Compound, Space group, Method, ΔE_f [eV/atom]
KBiPtHfO6, R3, r2SCAN+rVV10, -2.0